First-principles data

PBEsol gives a 2D sheet of Sn$_2$HfS$_6$ (in the Sn$_2$PtS$_6$ lattice) a lowest zone-centre optic mode frequency (negative when imaginary) of 24.59 cm⁻¹.